DFT results

Compound  Symmetry  Case  Method  Remark  EA [eV]  experimental value
2H-tungsten ditelluride  -  two-dimensional structure, 2 ML  vdW-DF-cx  -  3.76  -
Cd2SeTe  P3m1  (11-20) surface, 6.8 Å film  DFT-LDA  -  3.85  -
(11-20) SnSi2Ge3 surface  P3m1  8.1 Å thick hydrogen-passivated film  DFT (PBE)  -  3.38  -
In4GaP3Sb2  R3m  (11-20) surface, 8.5 Å film  DFT (PBE)  -  3.72  -
SnSSe  P-3m1  sheet, 1 layer  HSE06@PBE  doubtful  5.18  -
(001) anatase-type zirconia surface  I4_1/amd  8.1 Å slab  PW91  -  2.75  ZrO2 (phase not stated): electron affinity = 2.5 eV
1T-platinum diselenide  P-3m1  two-dimensional structure, 3 ML  rVV10  -  4.97  -
NaI (sodium iodide)  -  thin film exposing the (110) face, film thickness ~11 Å  PBEsol+D3(BJ)  -  2.03  -
(110) rock-salt lead telluride surface  -  18.6 Å slab  PW91  -  4.04  PbTe (Fm-3m): electron affinity = 4.6 eV
alpha-quartz GeO2  P3221  (0001) surface, 5.7 Å film  PBE+D3  -  5.86  -
(110) ordered Sn0.5Ge0.5O2 surface  I4_1md  4.6 Å slab  DFT (PBE)  -  6.21  -
ordered Sn0.75Si0.25S2  -  neutral S vacancy (site 3 of 3) in a sheet, cell size N_atoms = 24  HSE06@PBE  doubtful  5.00  -